Computed values

Within TPSS, Cu<sub>5</sub>Pt (space group C2/m) (+1% [001] uniaxial strain, lateral dimensions fixed) is found to have a computed band gap of 0.0 eV. TiTaO4 (space group I-4m2) (+2% uniaxial strain along [100], other dimensions held) was studied in revPBE, where its magnetization M equals 0.1 Bohr magnetons per atom. Within SevenNet-l3i5 (machine-learned potential), VMn2 (space group P63/mmc) is found to have a ΔH<sub>f</sub> of -0.2 eV atom⁻¹. Ge<sub>2</sub>Si<sub>5</sub>C (space group Pmm2) (shear strain of +5.4% between the [010] and [001] directions) was studied in r2SCAN, where its D(E) averaged from about 0.2 eV below to about 0.2 eV above E<sub>F</sub> equals 0.038 states/eV per atom. ErSi2 (space group P6/mmm) (-2% uniaxial strain along [0001]) was studied in PBEsol (remark: doubtful), where its D(E) averaged from about 0.2 eV below to about 0.2 eV above E<sub>F</sub> equals 2.105 states/eV per atom, its ⟨v<sub>F</sub>⟩ equals 1.026 10⁵ m/s and its strain energy per atom equals 1.879 meV atom⁻¹. Within PBE+D3(BJ), HfSSe (space group P3m1) (+0.5% biaxial strain in the (0001) plane) is found to have a volume of 23 Å3/atom. Within HSE06@PBE, cadmium dolomite (CdMgC<sub>2</sub>O<sub>6</sub>) is found to have a computed E<sub>g</sub> (direct) of 6.117 eV. Within HSEsol, ordered Hf<sub>0.5</sub>Zr<sub>0.5</sub>N (space group C2/m) is found to have a computed band gap of 0.0 eV. Within r2SCAN, SrSbP (space group P4/nmm) (biaxially strained by +0.8% in the (001) plane) is found to have a volume of 29 Å3/atom. Within SevenNet-0 (machine-learned potential), GaIn<sub>6</sub>As<sub>7</sub> (space group R3m) (remark: without LO-TO splitting) is found to have an ω<sub>max</sub>(Γ) of 210 cm-1. Sc<sub>3</sub>GdO<sub>6</sub> (space group Cm) was studied in PBE, where its magnetization M equals 0.7 Bohr magnetons per atom. PbCo2ZrO6 (space group P4/mmm) was studied in PBE+U (remark: doubtful), where its largest on-site spin moment equals 1.982 μB. trigonal Te (biaxially strained by +1.5% in the (10-10) plane) was studied in PBE+D3(BJ), where its frequency of the lowest Γ-point optical mode (negative values denote imaginary frequencies) equals 76.56 cm-1. InYN<sub>2</sub> (space group I4<sub>1</sub>/amd) was studied in PET-OMat-S+D3(BJ) (machine-learned potential), where its shear modulus (VRH average) equals 96.91 GPa, its modulus of elasticity (Hill average) equals 242.8 GPa, its C11 equals 270.3 GPa, its C12 equals 80.65 GPa, its C13 equals 118.5 GPa and its C33 equals 309.6 GPa. Within PET-MAD-S 1.6 (machine-learned potential), δ-MoN (space group P63mc) (-2% uniaxial strain along [1-100]) (remark: doubtful: the cells may differ in a second way, such as a distortion that only some of them made, so their differences needn't come from the stated change) is found to have a strain energy per atom of -6.039 meV atom⁻¹ and a uniaxial stress σ (positive in tension) of -5.745 GPa. ordered Co<sub>2</sub>Ge<sub>0.5</sub>Sn<sub>0.5</sub> (space group P-6m2) (at 7.5 GPa) was studied in LAK, where its computed band gap equals 0.0 eV. VCl (space group Fm-3m) was studied in r2SCAN (remark: not the ground state), where its volume equals 19 Å3/atom. HfSiC2 (space group P63mc) (+1.5% biaxial strain in the (10-10) plane) was studied in r2SCAN (remark: without LO-TO splitting), where its ω<sub>max</sub>(Γ) equals 834 cm-1. Experiment gives SrCd (Pm-3m) a = 4.011 Å (CsCl type). Within PBE, SrCd (space group Pm-3m) is found to have an a-axis length of 4.071 Å, a crystallographic density D<sub>x</sub> of 4.923 g/cm3 and a mean nearest-neighbor separation of 3.526 Å. Within AM05, H2InCrO4 (space group Pm) is found to have a largest on-site spin moment of 2.418 μB. Ta<sub>2</sub>ZnNi<sub>3</sub>O<sub>9</sub> (space group P3c1) was studied in PBE+U, where its ΔH<sub>f</sub> equals -2.3 eV atom⁻¹. Ni<sub>2</sub>CoRuSi<sub>8</sub> (space group R3m) was studied in SevenNet-0 (machine-learned potential), where its C44 equals 15.91 GPa, its Poisson's ratio (Voigt–Reuss–Hill average) equals 0.454, its longitudinal sound speed in the polycrystalline material equals 5.946 km/s, its transverse sound velocity v<sub>t</sub> of the polycrystalline aggregate equals 1.726 km/s and its Debye temperature from elastic constants equals 245.0 K. delafossite InCuO<sub>2</sub> (space group R-3m) was studied in PBE+D3(BJ), where its C33 equals 305.1 GPa and its C44 equals 11.99 GPa. ZnMn<sub>2</sub>Rb<sub>3</sub>F<sub>9</sub> (space group P6<sub>3</sub>/mmc) was studied in PBE+U, where its a-axis length equals 6.111 Å and its c-axis length equals 15.00 Å.